Computed values

[PBEsol] ScNiGa (P-62m): ΔHf = -0.69 eV atom⁻¹